First-principles data

MS-PBEl run on tetragonal Cs₄OI₂ in #139 finished: calculated band gap Eg = 1.48 eV
DFT-HSE06 run on orthorhombic B₂NAs in #31, using the B₂NP cell parameters (remark: doubtful) finished: calculated band gap Eg = 0.35 eV
evGW@r²SCAN run on MgGaAlSeSTe2 in P1, +0.5% biaxial strain in the (010) plane finished: calculated band gap Eg = 3.45 eV
HSE06+D3(BJ) run on CdSbO2F in P21/m finished: calculated band gap Eg = 3.15 eV
DFT (LDA) run on cubic ZrNi₂In in #225, using the TiNi₂In cell parameters finished: calculated band gap Eg = 0.00 eV
SCAN0 run on cubic SrCl₂ finished: calculated band gap Eg = 7.60 eV; vs measured: band gap = 7.5 eV
DFT-HSE06 run on Y6InSnC2 in Fm-3m, on the lattice of Y6SnGeC2 finished: calculated band gap Eg = 0.00 eV
mBEEF run on Zr2PdSi2 in Immm finished: calculated band gap Eg = 0.00 eV
DFT-HSE06 run on HfPtSi in P63mc finished: calculated band gap Eg = 0.00 eV
HISS run on ZnCd2Al2S6 in P1, on the lattice of ZnCd2Al2Se6 finished: calculated band gap Eg = 3.27 eV
optB88-vdW run on TiPt2Se4Te2 in P-3m1 finished: calculated band gap Eg = 0.00 eV
DFT-HSE06 run on tetragonal YVO₄ in #141 finished: calculated band gap Eg = 4.49 eV; vs measured: band gap = 3.8 eV